[r²SCAN] Cu1 In12 La4 (Im-3m, no. 229): mass density = 7.52 g cm⁻³, energy above the convex hull of competing phases = 15 meV/atom, cohesion energy = 3.39 eV per atom, density of states at the Fermi level = 0.42 per eV per atom
[r²SCAN] Al1 H4 Li1 (Pbcn, no. 60): mass density = 1.25 g cm⁻³, energy above the convex hull of competing phases = 8 meV/atom, cohesion energy = 2.64 eV per atom [experiment: Al1 H4 Li1 (P21/c): density 917 kg/m³, or 0.917 g/cm³ (298 K), cohesive energy 1472.7 kJ/mol (298 K)]
[r²SCAN] B2 Mo2 N4 Ta1 Zr3 (Amm2, no. 38): mass density = 8.93 g cm⁻³, energy above the convex hull of competing phases = 74 meV/atom, cohesion energy = 6.98 eV per atom, density of states at the Fermi level = 0.26 per eV per atom
[r2SCAN+U] Fe1 Mg1 O12 Sb4 (Cmmm, no. 65): mass density = 6.18 g cm⁻³, energy above the convex hull of competing phases = 0 meV/atom
[r²SCAN] InWN3 (C2/m): mass density = 8.38 g cm⁻³, energy above the convex hull of competing phases = 69 meV/atom, cohesion energy = 5.20 eV per atom
[r²SCAN] Ag2 Ir2 O5 (P2/m, no. 10): mass density = 10.47 g cm⁻³, cohesion energy = 4.47 eV per atom, density of states at the Fermi level = 0.476 per eV per atom
[r²SCAN] B1 W4 Y1 (C2/m, no. 12): mass density = 14.17 g cm⁻³, energy above the convex hull of competing phases = 60 meV/atom, cohesion energy = 7.14 eV per atom, density of states at the Fermi level = 0.44 per eV per atom
[r2SCAN+rVV10] La1 Sb1 Si1 Zn1 (Imm2, no. 44): mass density = 6.25 g cm⁻³, energy above the convex hull of competing phases = 92 meV/atom, cohesion energy = 4.06 eV per atom, density of states at the Fermi level = 0.24 per eV per atom
[r²SCAN] Ag3 Ba3 V4 (C2/m, no. 12), nonmagnetic calculation: mass density = 5.78 g cm⁻³, cohesion energy = 3.44 eV per atom, density of states at the Fermi level = 1.037 per eV per atom
[r²SCAN] Ga3 N2 (Imm2, no. 44): mass density = 6.18 g cm⁻³, energy above the convex hull of competing phases = 364 meV/atom, cohesion energy = 3.78 eV per atom, density of states at the Fermi level = 0.18 per eV per atom
[r²SCAN] K2Ba2GaGe2 (P-3m1): mass density = 3.20 g cm⁻³, energy above the convex hull of competing phases = 86 meV/atom, cohesion energy = 2.74 eV per atom, density of states at the Fermi level = 0.52 per eV per atom
[r2SCAN+rVV10] Bi2IrSe5 (P-1): mass density = 8.28 g cm⁻³, energy above the convex hull of competing phases = 129 meV/atom, cohesion energy = 3.58 eV per atom, density of states at the Fermi level = 0.04 per eV per atom